DFT results

| compound | space group | theory | result |
|---|---|---|---|
| hexagonal BaPtBi | No. 187 | DFT-PBEsol | net spin moment 0.00 Bohr magnetons per atom |
| hexagonal AgAl$_4$ | No. 194 | r²SCAN+rVV10 | ΔE$_f$ -0.01 eV/atom |